Computed values

a cubic Li(100) contact to tetragonal Ba2ZrS4(001) was studied in r2SCAN+rVV10 with HSE06 band edges (remark: this method failed a lab check: a barrier's change between two metals on one substrate), where its electron barrier equals -0.865 eV and its hole barrier equals 2.23 eV.
Within r2SCAN+rVV10 with HSE06 band edges, Sn(100) in contact with MgWO4(−111) (wolframite structure) is found to have an electron barrier of 0.475 eV.
a trigonal Te(10-10)/tetragonal AgAlSe2(101) heterostructure was studied in r2SCAN+rVV10 with HSE06 band edges, where its valence offset (film less substrate) equals 0.890 eV and its conduction offset (film less substrate) equals -1.01 eV.
Within r2SCAN+rVV10, Fm-3m KCl(110) on I-42d CuInTe2(110), fit 2 is found to have a work of separation of 0.453 J/m², a shortest distance across of 2.53 Å and an interface dipole of -1.65 eV.
Within HSE06 + SOC, the AlGaSb (Al fraction 0.875)/InAlAs (In fraction 0.875) interface (substrate: GaSb(001)) is found to have an electron barrier from the first layer into the second of -1.22 eV, a hole barrier from the first layer into the second of 0.270 eV, a calculated first layer's gap of 1.39 eV and a calculated second layer's gap of 0.448 eV.
Within r2SCAN+rVV10 with HSE06 band edges, an orthorhombic Bi2O2S(021)/cubic Ge(111) heterostructure, lattice match 2 is found to have a valence offset (film less substrate) of -1.99 eV and a conduction offset (film less substrate) of -1.32 eV.
Within r2SCAN+rVV10 with HSE06 band edges, a monoclinic AlGa3N4(010) [wurtzite (11-20)]/tetragonal InGaP2(100) [zincblende (110)] heterostructure is found to have a valence offset (film less substrate) of -1.32 eV and a conduction offset (film less substrate) of 0.635 eV.
Within r2SCAN+rVV10, rhombohedral GeTe(11-20) on top of monoclinic InTaO4(110) is found to have a work of separation of 0.731 J/m², a shortest distance across of 1.86 Å and an interface dipole of 0.0769 eV.
Within r2SCAN+rVV10 with HSE06 band edges, Pm-3m LaAlO3(110) on Pn-3m SiC2N4(110) is found to have a valence offset (film less substrate) of -0.111 eV and a conduction offset (film less substrate) of -0.805 eV.
Within r2SCAN with HSE06 band edges, Na on a ZnTe(001) substrate (remark: this method failed a lab check: a barrier's change between two contacts on one III–V crystal; this method failed a lab check: a barrier's change between two nitrides or other such compounds on Si or Ge) is found to have an electron barrier of 0.268 eV and a hole barrier of 1.69 eV.
Fm-3m Ag(100) on Pnnm FeP2(101) was studied in r2SCAN+rVV10 with HSE06 band edges (remark: this method failed a lab check: a barrier's change between two metals on one substrate), where its electron barrier equals 0.836 eV and its hole barrier equals 0.778 eV.
P21/m TaSe3(001) on R-3 CaSnO3(0001) was studied in r2SCAN+rVV10, where its shortest distance across equals 2.92 Å and its interface dipole equals 1.20 eV.
Within r2SCAN+rVV10 with HSE06 band edges, Fm-3m Pt(110) on R-3m NaErS2(0001), fit 3 (remark: this method failed a lab check: a barrier's change between two metals on one substrate; 4f levels left out) is found to have an electron barrier of 1.30 eV and a hole barrier of 1.84 eV.
Cmcm YGe(001) on Fm-3m MgO(100) was studied in r2SCAN+rVV10, where its shortest distance across equals 2.40 Å and its interface dipole equals 1.12 eV.
Within r2SCAN meta-GGA, C1 Cr2 Si2 Tb1 (P4/mmm) is found to have an energy given off on taking up solid Al of 0.28 eV per Al atom and a mass that the first step takes up as Al of 20.4 %.
cubic GaAs(111)B on top of rhombohedral TlBiTe2(0001) was studied in r2SCAN+rVV10, where its work of separation equals 0.596 J/m², its shortest distance across equals 2.68 Å and its interface dipole equals 0.866 eV.
Within r2SCAN+rVV10, Mo0.75W0.25S2 on PtTeSe is found to have a binding energy of 16.1 meV/Å², a spacing of 3.38 Å and an interface dipole of -0.0423 eV.
an orthorhombic ScAlN2(100) [wurtzite (11-20)]/orthorhombic Mg2SiO4(100) heterostructure was studied in r2SCAN+rVV10 with HSE06 band edges, where its valence offset (film less substrate) equals 3.33 eV and its conduction offset (film less substrate) equals 0.755 eV.
Within r2SCAN+rVV10, Cmcm VB(010) on F-43m AlP(110) is found to have a shortest distance across of 2.15 Å and an interface dipole of -1.21 eV.
cubic KBr(100) on top of hexagonal WSe2(0001) was studied in r2SCAN+rVV10, where its work of separation equals 0.219 J/m², its shortest distance across equals 3.55 Å and its interface dipole equals -0.226 eV.
Os(0001) in contact with Ti-terminated Ti2SC(0001) (211 MAX structure) was studied in r2SCAN+rVV10, where its work of separation equals 5.58 J/m², its work of adhesion (at most twice the metal's surface energy) equals 5.58 J/m², its contact angle equals 57.9 degrees and its spacing equals 2.27 Å.
Fm-3m Pt(100) on P4/nmm CuMnAs(001) was studied in r2SCAN+rVV10, where its work of separation equals 4.93 J/m², its shortest distance across equals 2.64 Å and its contact potential equals 1.21 eV.
a cubic Nb(110) contact to cubic NaF(100), lattice match 2 was studied in r2SCAN+rVV10 with HSE06 band edges (remark: this method failed a lab check: a barrier's change between two metals on one substrate), where its electron barrier equals 3.16 eV and its hole barrier equals 5.68 eV.
an orthorhombic ZrGeTe4(010)/orthorhombic CaTiO3(001) heterostructure was studied in r2SCAN+rVV10 with HSE06 band edges, where its valence offset (film less substrate) equals 2.49 eV and its conduction offset (film less substrate) equals -0.796 eV.
a TiS2 contact to 1L Bi2Se3 was studied in r2SCAN+rVV10, where its unrelaxed work of separation equals 0.250 J/m², its spacing equals 3.25 Å, its work function of the contact equals 6.00 eV and its change of vacuum level on adding the sheet equals -0.213 eV.
a W3Sn electrode on a-Al2O3 was studied in r2SCAN meta-GGA (remark: a learned potential made the glass), where its work function of the parted electrode equals 4.47 eV and its unrelaxed work of separation equals 0.614 J/m².
Within r2SCAN+rVV10 with HSE06 band edges, P42/mmc PtS(110) on C2/c BiVO4(110), fit 3 is found to have a valence offset (film less substrate) of 2.12 eV and a conduction offset (film less substrate) of 0.552 eV.
Within r2SCAN+rVV10, Ag(111) in contact with Nb2O5(100) (B-type pentoxide structure) is found to have a spacing of 2.31 Å.
Within r2SCAN+rVV10, Ba2 Ca1 P2 (Cmcm) is found to have a bulk modulus of 38 GPa.
Within r2SCAN+rVV10 with HSE06 band edges, P-4m2 Si3Ge(110) [diamond structure (100)] on Fd-3m Si(110), fit 3 is found to have a valence offset (film less substrate) of -0.0771 eV and a conduction offset (film less substrate) of -0.368 eV. In the lab, the interface of Si with Si0.75Ge0.25 shows a conduction band offset of 20 meV (Si0.75Ge0.25's edge is the higher, film, SiGe compressively strained on unstrained Si, type II, heavily doped, uncertainty at least 60 meV, X-ray photoelectron spectroscopy). In the lab, the interface of Si0.75Ge0.25 with Si shows a valence band offset of 0.13 eV (Si0.75Ge0.25's edge is the higher).
TaN(10-10) [P-6m2] on top of tetragonal Fe2B(101) was studied in r2SCAN+rVV10, where its work of separation equals 2.59 J/m², its shortest distance across equals 1.50 Å and its contact potential equals 1.13 eV.
rhombohedral RbSmS2(10-14) on top of hexagonal LaBr3(10-10) was studied in r2SCAN+rVV10, where its work of separation equals 0.359 J/m², its shortest distance across equals 2.91 Å and its interface dipole equals -1.41 eV.